Simulation summary

According to rev-vdW-DF2, Mo(HBr)(NH)Br<sub>3</sub> on β-Mo<sub>2</sub>N(001) with both Mo and N atoms in the terminating layer has a total net Bader charge summed over the adsorbate atoms of -1.16 e, a ΔWF on adsorption, 1.08 nm² per adsorbate of -0.44 eV and a highest harmonic vibrational frequency of the adsorbate of 3352 cm⁻¹.
According to rev-vdW-DF2, C2 adsorbed on Si-terminated PtSi(011) (axes b < a < c) has a total net Bader charge summed over the adsorbate atoms of -1.40 e, a ΔWF on adsorption, 1.58 nm² per adsorbate of 0.07 eV and a highest harmonic vibrational frequency of the adsorbate of 1820 cm⁻¹.
According to r2SCAN+rVV10, EtOH adsorbed on amorphous Si2N2O with 1.7 NH2, 3.4 OH and 3.4 NH per nm² (coverage 0.85 per nm², intact) (remark: one small patch, and a learned potential made the glass; the surface is metastable, as it has a lower form) has a q<sub>ads</sub> (Bader, net) of 0.03 e and a ΔE<sub>vac</sub> on adsorption of -0.21 eV.
According to r2SCAN+rVV10, TaF5 adsorbed on Si(100)-(2×1), with one OH and one H on each dimer, and every OH on the same side of the row (coverage 0.85 per nm², intact) has a q<sub>ads</sub> (Bader, net) of -0.14 e and a ΔE<sub>vac</sub> on adsorption of 0.72 eV.
At the r2SCAN+rVV10 level, tricarbonyl(1,3-cyclohexadiene)ruthenium adsorbed on amorphous Al2O3 with 7.2 OH per nm² (coverage 0.90 per nm², intact) (remark: one small patch, and a learned potential made the glass; the surface is metastable, as it has a lower form) shows a q<sub>ads</sub> (Bader, net) of -0.02 e and a ΔE<sub>vac</sub> on adsorption of -0.46 eV.
At the rev-vdW-DF2 level, cyclo[C(CH<sub>2</sub>CH<sub>3</sub>)CH<sub>2</sub>CH<sub>2</sub>CHCH]* on Co/Si-terminated CoSi<sub>2</sub>(110) shows a total net Bader charge summed over the adsorbate atoms of -0.66 e, a ΔWF on adsorption, 1.21 nm² per adsorbate of -0.72 eV and a highest harmonic vibrational frequency of the adsorbate of 3040 cm⁻¹.
At the r2SCAN+rVV10 level, WCl<sub>5</sub> adsorbed on a β-Si<sub>3</sub>N<sub>4</sub>(0001) surface terminated with 6.0 NH<sub>2</sub> nm⁻² and 6.0 NH nm⁻² (coverage 0.67 per nm², intact) shows a q<sub>ads</sub> (Bader, net) of -0.21 e, a ΔE<sub>vac</sub> on adsorption of 1.21 eV and a size of the Hirshfeld-partitioned spin moment on the adsorbed species of 0.99 μ_B.
According to rev-vdW-DF2, SiH* on Br-precovered Mo(110), 6.2 Br nm⁻² (1.12 nm² cell) has a total net Bader charge summed over the adsorbate atoms of -0.23 e, a Δφ on adsorption of 0.02 eV and a highest harmonic vibrational frequency of the adsorbate of 2074 cm⁻¹.